Computed values

Calculations on the reaction C2H4* → CH2CH* + H* on Ir(111) precovered with 3.9 C per nm² (1.03 nm² cell) with harmonic transition-state theory on rev-vdW-DF2 (remark: this method missed its lab check on clean surfaces' barriers; the search may have missed a lower arrangement of the layer; any barrier to entering the layer is left out) yield a log10 of the reaction probability per collision from the gas (300 °C, if the layer doesn't block it) of 0.0.
With harmonic transition-state theory on r2SCAN+rVV10//rev-vdW-DF2, we obtain for the reaction Ru(PhEt)(chd)* → Ru(cyclo[CH2CHCHCHCHCH])(PhEt)* + H* on Ru(0001) precovered with 7.5 NH per nm² (1.59 nm² cell, PhEt: ethylbenzene, chd: 1,3-cyclohexadiene) (remark: the same calculation in rev-vdW-DF2 missed its lab check on clean surfaces' barriers; any barrier to entering the layer is left out; may be too fast, as any rise to the separated fragments isn't counted) a log10 of the reaction probability per collision from the gas (300 °C, if the layer doesn't block it) of -0.4.
Calculations on the reaction Mo(PhEt)2* → Mo(cyclo[C(CHCH3)CHCHCHCHCH])(PhEt)* + H* on Mo(110) precovered with 4.6 CN per nm² (1.75 nm² cell, PhEt: ethylbenzene) with harmonic transition-state theory on r2SCAN+rVV10//rev-vdW-DF2 (remark: the same calculation in rev-vdW-DF2 missed its lab check on clean surfaces' barriers; any barrier to entering the layer is left out) yield a log10 of the reaction probability per collision from the gas (300 °C, if the layer doesn't block it) of 0.0.
With harmonic transition-state theory on RPBE//rev-vdW-DF2, we obtain for the transfer of one hydrogen atom from HCOOH* to the surface, leaving HCOO*, on Rh(111) initially covered with 1.9 Cp rings/nm² (supercell area of 1.57 nm²) (remark: any barrier to entering the layer is left out) a log10 of the reaction probability per collision from the gas (300 °C, if the layer doesn't block it) of -5.4.
Calculations on the reaction Ni(acac)2* → Ni(CH3C(O)CC(CH3)O)(acac)* + H* on Al/Ni-terminated NiAl(110) precovered with 12.2 Al per nm² (1.64 nm² cell, acac: acetylacetonate) with harmonic transition-state theory on r2SCAN+rVV10//rev-vdW-DF2 (remark: the same calculation in rev-vdW-DF2 missed its lab check on clean surfaces' barriers; may be too fast, as any rise to the separated fragments isn't counted) yield a log10 of the reaction probability per collision from the gas (300 °C) of 0.0.
Calculations on H loss from SiH4* to form SiH3* and H* on the Si-terminated (112) facet of tetragonal-phase MoSi2 already carrying 16.9 Si adatoms per nm² (supercell area of 1.24 nm²) with harmonic transition-state theory on RPBE//rev-vdW-DF2 (remark: the layer has a lower arrangement that the search missed; the surface itself rearranges; counts from the reactant's rearranged layer) yield a log10 of the reaction probability per collision from the gas (300 °C) of -7.3.
With harmonic transition-state theory on optB88-vdW//rev-vdW-DF2, we obtain for the reaction Cu(hfac)2* → Cu(hfac)* + hfac* on Al-terminated θ-CuAl2(001) precovered with 2.7 C2H5 per nm² (1.83 nm² cell, hfac: hexafluoroacetylacetonate) (remark: the same calculation in rev-vdW-DF2 missed its lab check on clean surfaces' barriers; the surface itself rearranges; DFT didn't follow the whole path; may be too fast, as any rise to the separated fragments isn't counted) a log10 of the reaction probability per collision from the gas (300 °C, if the layer doesn't block it) of 0.0.